Computed values

Cs4KBaNi6O12 (space group #2) by r²SCANh => ΔEf -1.5 eV per atom
CaCu2Al (space group #166) by r²SCAN => ΔEf -0.3 eV per atom
BeZn2GeP2Se2 (space group #115) by r²SCAN => ΔEf -0.6 eV per atom
NaNbO2 (space group #194) by r²SCAN+rVV10 => ΔEf -2.5 eV per atom
KNa5(PO4)2 (space group #4) by r²SCAN => ΔEf -2.4 eV per atom
Nb3GaC (space group #63) by r²SCAN => ΔEf -0.6 eV per atom
Cu2Mg2Hg3CdGa2Te10 (space group #5) by r²SCAN+rVV10 => ΔEf -0.4 eV per atom
Be2GeO4 (space group #122) by HSE => ΔEf -2.3 eV per atom